Computed values

## hydroxylated m-ZrO2(-111) with 4.5 bridging OH/nm², bis(ethylcyclopentadienyl)ruthenium adsorbed on a full inhibitor layer of trimethoxy(propyl)silane (bound by Si(nPr)(OMe)3 + H* → SiC5H13O2* + CH4O; 2.3 per nm²), less one molecule per cell,, lateral cell area: 1.33 nm²
r2SCAN+rVV10 results
closest H···Zr contact, H of the molecule to Zr of the surface: 2.96 Å
Ru height of the precursor above the pristine layer's top heavy atom: -1.6 Å
net Bader charge on the adsorbed molecule: 0.01 e